Computed values

Task: estimate the r2SCAN with a full core hole result for an O atom (neighbours In at 2.09 Å (which has 5 O), In at 2.14 Å (5 O), In at 2.22 Å (5 O), In at 2.32 Å (5 O); 2.66 Å from the defect) at an O vacancy (charge +2; the missing O was bonded to 3 In; nearest metals In at 2.3 Å, In at 2.5 Å, In at 2.7 Å, Ga at 3.2 Å and Ga at 3.6 Å) in InGaZnO4 in a low-density amorphous state at 4.75 g/cm³ (1 eV broadening, energy scale calibrated to ZnO's measured peak) (remark: such values missed their lab check; a learned potential made the glass).
Answer: O K-edge XANES onset energy at σ = 0.25 Mb 531.46 eV, O K-edge XAS intensity-weighted average energy (IWAE, 528–548 eV) 538.25 eV, O K-edge XANES peak energy (peak 1 of 2) 532.6 eV and position of the 2nd of 2 oxygen K-edge absorption peaks 538.7 eV